First-principles data

Crystal, Symmetry, Method, Result
Lu3O4Cl, Cmcm, r2SCAN, mass density 8.16 g cm⁻³; decomposition energy ΔE_d (compound minus competing phases) 27 meV/atom; cohesion energy 6.86 eV/atom
Ba2InO3F, P4/nmm, r2SCAN, E_form -2.81 eV/atom